DFT results

Formula & Space group & Case & Method & Result \\
\hline
BiMnSe3 & P21/m & (010) surface, 5.5 Å film & DFT-HSE06 & density of states within about 0.2 eV of the Fermi energy 0.136 states/eV per atom; spin polarization near E$_F$ 88.53 %; largest single-site spin moment (m$_{max}$) 3.866 μ_B \\
orthorhombic ZrPtGe & Pnma & - & r2SCAN+SOC & density of states within about 0.4 eV of the Fermi energy 0.251 states/eV per atom \\
orthorhombic Fe$_5$SbAs$_3$ & Imm2 & - & PET-OMat-S (machine-learned potential) & formation energy per atom -0.04 eV per atom \\
tetragonal Ir$_3$Rh$_2$ (110) & I4/mmm & 7.6 Å film & DFT-PBEsol & E$_{vac}$ − E$_F$ 5.52 eV \\